DFT results

SnGeO₄ in Cmmm, (100) surface plane, 9.7 Å slab by HSE06@PBE → ionization energy 9.11 eV
Ta₂O₅ in Pmmn, (010) surface plane, 6.5 Å slab by HSE06@PBE → ionization energy 6.83 eV